First-principles data

Q: What does MN12-SX give for the gallium bismuth arsenide Ga2BiAs (P-4m2)?
A: The calculated bandgap is 0.0 eV.

Q: What does r²SCAN give for InSn intermetallic (P-6m2) (superlattice with a 3 + 3 repeat)?
A: The atomic volume is 27 Å³ per atom.